[HISS] KScTi2O6 in C2/c, #15: calculated Eg = 5.86 eV
[hybrid DFT (HSE06)] (10-11) Rh2ZnSn4 surface in R-3m, #166, 11.1 Å thick film (remark: doubtful: it includes the strain energy of another functional's geometry): γ_surf = 0.88 J/m²
[BEEF-vdW] (100) NaPdTl2F6 surface in I4/mmm, #139, 11.9 Å thick film: calculated Eg = 0.00 eV
[r²SCAN+rVV10] (010) Ca2NiCuSn4 surface in Amm2, #38, 6.5 Å thick film: near-Fermi-level density of states (DOS, window half-width ≈ 0.2 eV) = 0.543 states/eV per atom
[DFT (r2SCAN)] Ag2HgGeSe2Te2 in Fmm2, (110) surface, 12.3 Å film (remark: doubtful: the cells may differ in a second way, such as a distortion that only some of them made, so their differences needn't come from the stated change): height difference between the highest and lowest nuclei in the film = 13.04 Å
[rMS-RPBEl] InGa4As2Sb3 in R3m, (11-20) surface, 8.5 Å film: E_vac − E_CBM = 3.75 eV
[PBEsol+DMFT] V2Au3 in P4/nmm, #129: largest paramagnetic-state d-shell local moment at long times = 2.145 Bohr magnetons, maximum short-time (τ = 0) d-shell moment = 2.706 Bohr magnetons
[DFT (PBEsol)] CoCu5Sn6 in R-3, #148: lowest optical-branch frequency at the BZ center (negative for an imaginary mode) = 75.76 cm^-1